MACE-MPA-0 (machine-learned potential) predicts that a neutral sulfur-on-selenium antisite defect (site 1 of 2) in ordered CdSe0.5S0.5 (space group P-4m2, No. 115) (pure-element reservoirs, 24-atom supercell) has a formation energy E_f of -0.01 eV.

DFT (PBEsol) gives Be3B2O6 (space group P42/mnm, No. 136) a volume of 6.9 A^3/atom.